r²SCAN+rVV10 gives a C atom (bonded to H and 2 C) of intact adsorbed RuCp2 on clean β-Si₃N₄(0001) surface (areal coverage of 0.67 per square nanometer) (remark: the surface is metastable, as it has a lower form; partly dissociated, with a bond stretched by over 18%) a carbon–hydrogen bond length of 1.08 Å, a length of the shortest carbon–carbon bond of 1.36 Å, a longest C–C bond of 1.47 Å and a height above the topmost non-hydrogen atom of the adsorbate-free surface of 2.3 Å.

r²SCAN+rVV10 predicts that a C atom (in C4H10AlO; bonded to 3 H and C; one of 2 alike) of reacted AlMe2(OiPr) (split into C4H10AlClO (with Cl from the slab, with no bond to the surface) and CH3 (on Si)) on Si(111), with one Cl on each top Si atom (coverage 0.87 per nm²) (remark: other products may be lower) has a carbon–hydrogen bond length of 1.09 Å, a d(C–C) of 1.52 Å and a height above the topmost non-hydrogen atom of the adsorbate-free surface of 3.6 Å.

r²SCAN+rVV10 gives a C atom (bonded to H and 2 C) of intact adsorbed hexafluoroacetylacetone (enol) on HfO₂ (amorphous, 6.7 surface F per nm²) (areal coverage of 0.84 per square nanometer) (remark: one small patch, and a learned potential made the glass; the surface is metastable, as it has a lower form; a bond of the surface opens) a carbon–hydrogen bond length of 1.08 Å, a length of the shortest carbon–carbon bond of 1.33 Å, a longest C–C bond of 1.51 Å and a height above the topmost non-hydrogen atom of the adsorbate-free surface of -0.9 Å.

r²SCAN+rVV10 predicts that a C atom (in C2H5; bonded to 3 H and C) of reacted ZnEt2 (split into C2H5ClZn (with Cl from the slab, on Cl) and C2H5 (on Ge)) on Si0.5Ge0.5(100)-(2×1), with one Cl on each dimer atom (coverage 0.82 per nm²) (remark: one random arrangement of the alloy; other products may be lower) has a carbon–hydrogen bond length of 1.09 Å, a d(C–C) of 1.52 Å and a height above the topmost non-hydrogen atom of the adsorbate-free surface of 0.9 Å.

r²SCAN+rVV10 gives a C atom (in C2H6N; bonded to 3 H and N; one of 2 alike) of the adsorbed product of the step Hf(NMe2)4 → Hf(NMe2)3* + NMe2* on bare Ta(110) (coverage 0.81 per nm²) (remark: the product may have lower forms) a carbon–hydrogen bond length of 1.10 Å, a carbon–nitrogen bond length of 1.48 Å and a height above the topmost non-hydrogen atom of the adsorbate-free surface of 2.8 Å.

r²SCAN+rVV10 predicts that a C atom (bonded to 3 H and C; one of 6 alike) of intact adsorbed Ti(OiPr)4 on clean C54-TiSi₂(001) (areal coverage of 0.64 per square nanometer) (remark: the thin slab distorts; the surface is metastable, as it has a lower form) has a carbon–hydrogen bond length of 1.09 Å, a d(C–C) of 1.51 Å and a height above the topmost non-hydrogen atom of the adsorbate-free surface of 4.2 Å.

r²SCAN+rVV10 gives a C atom (in C4H12NSi; bonded to 3 H and N; C-N 1.46 Å) of reacted SiMe2(NMe2)2 (split into C4H12NSi (on Ta) and C2H6N (on Ta)) on bare θ-TaN(0001), ending in Ta (coverage 1.12 per nm²) (remark: the surface is metastable, as it has a lower form; other products may be lower) a carbon–hydrogen bond length of 1.10 Å and a height above the topmost non-hydrogen atom of the adsorbate-free surface of 2.9 Å.

r²SCAN+rVV10 predicts that a C atom (in C4H10O2Si; bonded to 2 H, O and C; one of 2 alike) of the adsorbed product of the step O-H* + O-Si(OEt)3* → (O)2Si(OEt)2* + EtOH (earlier: Si(OEt)4 binds at O-H and loses OEt as EtOH) on hydroxylated α-Al₂O₃(0001) (15.3 bridging OH/nm²) (areal coverage of 0.73 per square nanometer) (remark: the product may have lower forms) has a carbon–hydrogen bond length of 1.10 Å, a carbon–oxygen bond length of 1.44 Å, a d(C–C) of 1.51 Å and a height above the topmost non-hydrogen atom of the adsorbate-free surface of 3.0 Å.

r²SCAN+rVV10 predicts that a C atom (in CH3; bonded to 3 H, and to 3 Co of the surface) of reacted ZnMe2 (split into CH3Zn (on Co) and CH3 (on Co)) on bare Co(0001) (coverage 1.19 per nm²) (remark: other products may be lower) has a carbon–hydrogen bond length of 1.11 Å, a shortest C–Co_surf bond distance of 2.15 Å, a d_max(C–Co) to the surface of 2.17 Å and a height above the topmost non-hydrogen atom of the adsorbate-free surface of 1.7 Å.

r²SCAN+rVV10 predicts that a C atom (bonded to 2 H, N and C; one of 6 alike) of intact adsorbed Al(NEt2)3 on α-cristobalite SiO2(101) with 4.9 single silanols per nm² (coverage 0.61 per nm²) (remark: at best metastable, as a reacted form is lower) has a carbon–hydrogen bond length of 1.10 Å, a carbon–nitrogen bond length of 1.47 Å, a d(C–C) of 1.51 Å and a height above the topmost non-hydrogen atom of the adsorbate-free surface of 2.1 Å.

r²SCAN+rVV10 gives a C atom (in C5H5; bonded to H and 2 C, and to Pd of the surface; one of 5 alike) of reacted MgCp2 (split into C5H5Mg (on Pd) and C5H5 (on Pd)) on adsorbate-free Pd(111) (areal coverage of 0.95 per square nanometer) (remark: other products may be lower) a carbon–hydrogen bond length of 1.08 Å, a length of the shortest carbon–carbon bond of 1.43 Å, a longest C–C bond of 1.46 Å, a distance from adsorbate C to the bonded surface Pd atom of 2.19 Å and a height above the topmost non-hydrogen atom of the adsorbate-free surface of 2.2 Å.

r²SCAN+rVV10 predicts that a C atom (in C3H9Si; bonded to 3 H and Si; one of 3 alike) of reacted SiMe3Cl (split into C3H10OSi (with OH from the slab, with no bond to the surface) and Cl (on Zn)) on hydroxylated wurtzite ZnO(10-10), with 3.0 terminal OH, 3.0 bridging OH and 3.0 H2O per nm² (coverage 0.75 per nm²) (remark: other products may be lower) has a carbon–hydrogen bond length of 1.09 Å, a carbon–silicon bond length of 1.86 Å and a height above the topmost non-hydrogen atom of the adsorbate-free surface of 2.2 Å.

r²SCAN+rVV10 predicts that a C atom (in CH3; bonded to 3 H, and to Al of the surface) of the adsorbed product of the step AlMe2(OiPr) → AlMe(OiPr)* + Me* on adsorbate-free Al(111) (areal coverage of 0.91 per square nanometer) (remark: the product may have lower forms) has a carbon–hydrogen bond length of 1.09 Å, a distance from adsorbate C to the bonded surface Al atom of 2.01 Å and a height above the topmost non-hydrogen atom of the adsorbate-free surface of 2.6 Å.